{"compound": "LiTiPt₂ (1 1 0)", "space_group": "Fm3̄m, cubic", "method": "PBEsol", "work function [eV]": 4.3}
{"compound": "K₂Pt₂In", "space_group": "C2/c, monoclinic", "method": "r2SCAN+rVV10", "shear modulus [GPa]": 17, "Young's modulus [GPa]": 46}